Computed values

1. Ga3PAs2 [Pm], neutral As vacancy (site 3 of 4), 24-atom cell, from the pure elements: vdW-DF-cx (remark: doubtful: it includes the strain energy of another functional's geometry) formation enthalpy 2.74 eV
2. AgCd2GaS2Se2 [Pm], neutral S vacancy (next to 2 Cd and 2 Ga), 32-atom cell, from the pure elements: SevenNet-0 (machine-learned potential) formation enthalpy 2.54 eV
3. BaPd4SnP2 [P4/mmm], neutral Pd-on-Sn antisite, 32-atom cell, from the pure elements: PET-OMAD-S (machine-learned potential) formation enthalpy 1.87 eV
4. LiLa2SbO6 [P21/c], neutral Li vacancy, 40-atom cell, from the pure elements: HSE (remark: doubtful: it includes the strain energy of another functional's geometry) formation enthalpy 6.13 eV
5. Mg3Pd4Sb [R-3m], neutral Mg vacancy (14-fold site), 32-atom cell, from the pure elements: HSE (remark: doubtful: it includes the strain energy of another functional's geometry) formation enthalpy 2.15 eV
6. Ba4Ni [Fdd2], neutral missing barium atom (14-fold site), 30-atom host supercell, Ni-rich regime: r²SCAN formation enthalpy 1.82 eV
7. Al2C2La [P-3m1], neutral missing lanthanum atom, supercell size: 30 atoms, reference: pure elements: MS-PBEl (remark: doubtful: it includes the strain energy of another functional's geometry) formation enthalpy 2.63 eV
8. CCuNiY2 [P4/mmm], neutral missing copper atom, supercell size: 30 atoms, reference: pure elements: MS-PBEl (remark: doubtful: it includes the strain energy of another functional's geometry) formation enthalpy 0.46 eV
9. Cd2SSe2Zn [P3m1], neutral hydrogen interstitial, supercell size: 36 atoms, reference: pure elements: HSE (remark: doubtful: it includes the strain energy of another functional's geometry) formation enthalpy 2.47 eV
10. CGe3Si4 [P-4m2], neutral missing germanium atom (site 1 of 2), supercell size: 64 atoms, reference: pure elements: LAK (remark: doubtful: it includes the strain energy of another functional's geometry) formation enthalpy 1.76 eV
11. Ca3CuO6Rh [C2/c], neutral antisite rhodium on the calcium sublattice (site 2 of 2), supercell size: 44 atoms, reference: pure elements: r²SCAN (remark: doubtful: it includes the strain energy of another functional's geometry) formation enthalpy 5.95 eV
12. Ca2N [R-3m], neutral missing nitrogen atom, 36-atom host supercell, N-rich regime: LDA (remark: doubtful: it includes the strain energy of another functional's geometry) formation enthalpy 3.01 eV